Computed values

PBE predicts that trigonal AlIn2As3 (11-20) [P3m1, #156] (d_slab = 4.3 Å) has an avg. NN distance r_NN of 2.526 Å, a film thickness (nucleus to nucleus) of 2.847 Å and a smallest interatomic separation of 2.425 Å.
PBE predicts that the (010) surface of InGaAlP3 [Imm2] (8.0 Å film) has an avg. NN distance r_NN of 2.395 Å, a film thickness (nucleus to nucleus) of 6.550 Å and a smallest interatomic separation of 2.341 Å.
PBE gives rhombohedral NbHfCN (11-20) [R3m, #160] (d_slab = 4.8 Å) an avg. NN distance r_NN of 2.163 Å, a film thickness (nucleus to nucleus) of 3.254 Å and a smallest interatomic separation of 2.116 Å.
PBEsol predicts that monoclinic Al5P2As3 (010) [Cm, #8] (d_slab = 4.0 Å) has an avg. NN distance r_NN of 2.339 Å, a film thickness (nucleus to nucleus) of 2.599 Å and a smallest interatomic separation of 2.297 Å.
PBE predicts that a 2D sheet of Ga2TeSe has an avg. NN distance r_NN of 2.529 Å, a distance between the outermost atomic planes of 5.399 Å, a lattice constant a of 3.987 Å, a b lattice parameter of 23.14 Å, a mean interatomic distance between tellurium and its 3 nearest neighbouring atoms of 2.689 Å and a mean interatomic distance between selenium and its 3 nearest neighbouring atoms of 2.526 Å.
PBEsol predicts that monoclinic AlAuAsBr (010) [Cc, #9] (d_slab = 18.2 Å) has an avg. NN distance r_NN of 2.434 Å, a film thickness (nucleus to nucleus) of 17.75 Å and a smallest interatomic separation of 2.351 Å.
PBEsol predicts that monoclinic MoWGe2Si2 (110) [C2/m, #12] (d_slab = 12.0 Å) has an avg. NN distance r_NN of 2.579 Å, a film thickness (nucleus to nucleus) of 11.04 Å and a smallest interatomic separation of 2.522 Å.
PBEsol predicts that rhombohedral InScO3 (11-20) [R3c, #161] (d_slab = 10.8 Å) has an avg. NN distance r_NN of 2.046 Å, a film thickness (nucleus to nucleus) of 10.03 Å and a smallest interatomic separation of 1.910 Å.
PBE+D3(BJ) predicts that a 2D sheet of orthorhombic Al2ZnP2I2 [Fmm2, #42] (2L) has an avg. NN distance r_NN of 2.412 Å, a distance between the outermost atomic planes of 9.400 Å and an average interlayer distance d of 6.028 Å.
PBEsol predicts that the (110) surface of Zr4TaC5 [I4/mmm] (9.2 Å film) has an avg. NN distance r_NN of 2.236 Å, a film thickness (nucleus to nucleus) of 7.035 Å and a smallest interatomic separation of 2.070 Å.
PBEsol predicts that trigonal Zn2MgS2Se (11-20) [P3m1, #156] (d_slab = 7.8 Å) has an avg. NN distance r_NN of 2.315 Å, a film thickness (nucleus to nucleus) of 6.445 Å and a smallest interatomic separation of 2.245 Å.
PBE predicts that the (110) surface of zinc-blende InSb [F-43m] (7.0 Å film) has an avg. NN distance r_NN of 2.869 Å, a film thickness (nucleus to nucleus) of 5.236 Å and a smallest interatomic separation of 2.856 Å.
PBEsol predicts that the (10-10) surface of wurtzite ZnS [P63mc] (6.6 Å film) has an avg. NN distance r_NN of 2.243 Å, a film thickness (nucleus to nucleus) of 4.746 Å and a smallest interatomic separation of 2.205 Å.
r2SCAN+D3(BJ) gives a sheet of GaAlTe2 [P3m1] (1 layer) an avg. NN distance r_NN of 2.572 Å, a distance between the outermost atomic planes of 5.000 Å and a lattice constant a of 4.072 Å.
LDA gives rhombohedral ZnSiPAs (11-20) [R3m, #160] (d_slab = 5.7 Å) an avg. NN distance r_NN of 2.247 Å, a film thickness (nucleus to nucleus) of 4.394 Å and a smallest interatomic separation of 2.154 Å.
PBEsol predicts that tetragonal AlMn (110) [P4/mmm, #123] (d_slab = 15.5 Å) has an avg. NN distance r_NN of 2.569 Å, a film thickness (nucleus to nucleus) of 13.70 Å and a smallest interatomic separation of 2.528 Å.
LDA gives tetragonal Pd4S (100) [P-421c, #114] (d_slab = 5.1 Å) an avg. NN distance r_NN of 2.259 Å, a film thickness (nucleus to nucleus) of 4.234 Å and a smallest interatomic separation of 2.247 Å.
PBE gives tetragonal CoAgSrAs2 (100) [P4/nmm, #129] (d_slab = 6.5 Å) an avg. NN distance r_NN of 2.583 Å, a film thickness (nucleus to nucleus) of 4.566 Å and a smallest interatomic separation of 2.299 Å.
PBEsol predicts that monoclinic TiGeSi (001) [C2/c, #15] (d_slab = 10.8 Å) has an avg. NN distance r_NN of 2.548 Å, a film thickness (nucleus to nucleus) of 9.001 Å and a smallest interatomic separation of 2.471 Å.
PBEsol gives a (100) film of YMnAl (about 10 Å thick (on the ordered crystal's own axes), with As for the outermost Al) (remark: doubtful) an avg. NN distance r_NN of 2.580 Å, a distance between the outermost atomic planes of 8.102 Å and a nearest-neighbour distance from a substitution site to the rest of the slab of 2.444 Å.
PBEsol gives rhombohedral TiZrN2 (11-20) [R-3m, #166] (d_slab = 7.8 Å) an avg. NN distance r_NN of 2.058 Å, a film thickness (nucleus to nucleus) of 6.107 Å and a smallest interatomic separation of 1.958 Å.
PBE predicts that the (110) surface of LiGaO2 [P4/mmm] (4.2 Å film) has an avg. NN distance r_NN of 1.972 Å, a film thickness (nucleus to nucleus) of 3.130 Å and a smallest interatomic separation of 1.941 Å.
PBEsol predicts that hcp Mg (0001) [P63/mmc, #194] (d_slab = 15.5 Å) has an avg. NN distance r_NN of 3.167 Å, a film thickness (nucleus to nucleus) of 12.95 Å and a smallest interatomic separation of 3.162 Å.
PBE gives tetragonal NiLaSi (110) [I41md, #109] (d_slab = 4.4 Å) an avg. NN distance r_NN of 2.420 Å, a film thickness (nucleus to nucleus) of 3.108 Å and a smallest interatomic separation of 2.241 Å.
PBEsol gives the (110) surface of TiWCr2C2 [P4mm] (4.3 Å film) (remark: doubtful) an avg. NN distance r_NN of 1.983 Å, a film thickness (nucleus to nucleus) of 2.408 Å and a smallest interatomic separation of 1.927 Å.
PBEsol predicts that trigonal NaYOS (11-20) [P3m1, #156] (d_slab = 8.5 Å) has an avg. NN distance r_NN of 2.184 Å, a film thickness (nucleus to nucleus) of 6.599 Å and a smallest interatomic separation of 1.891 Å.
PBEsol predicts that a (110)-oriented slab of SiO2 (roughly 9 Å in thickness, outermost O sites occupied by S) has an avg. NN distance r_NN of 1.805 Å, a distance between the outermost atomic planes of 9.513 Å and a nearest-neighbour distance from a substitution site to the rest of the slab of 2.121 Å.
PBE+D3(BJ) predicts that a sheet of Sc2SeTe2 [R3m] (3 layers) has an avg. NN distance r_NN of 2.774 Å, a distance between the outermost atomic planes of 26.16 Å and an average interlayer distance d of 9.727 Å.
r2SCAN predicts that the (100) surface of BAl2P2As [Imm2] (9.2 Å film) has an avg. NN distance r_NN of 2.115 Å, a film thickness (nucleus to nucleus) of 7.737 Å and a smallest interatomic separation of 1.916 Å.
LDA predicts that zinc-blende AlSb (110) (d_slab = 15.2 Å) has an avg. NN distance r_NN of 2.633 Å, a film thickness (nucleus to nucleus) of 13.46 Å and a smallest interatomic separation of 2.614 Å.
PBEsol predicts that MoSi2-type Ni2Ta (001) (d_slab = 15.6 Å) has an avg. NN distance r_NN of 2.553 Å, a film thickness (nucleus to nucleus) of 14.18 Å and a smallest interatomic separation of 2.538 Å.
PBE gives orthorhombic SnK2Te3 (001) [Cmce, #64] (d_slab = 4.4 Å) an avg. NN distance r_NN of 2.998 Å, a film thickness (nucleus to nucleus) of 3.143 Å and a smallest interatomic separation of 2.751 Å.